DFT results

compound  functional  result
orthorhombic CaSc2O4 (001) grown on tetragonal MnF2 (100)  r²SCAN+rVV10  work of separation 1.02 J/m²; shortest distance across 2.04 Å; interface dipole -1.13 eV
tetragonal CoPt (001) grown on monoclinic Ga2O3 (100)  r²SCAN+rVV10  shortest distance across 2.15 Å; interface dipole 0.289 eV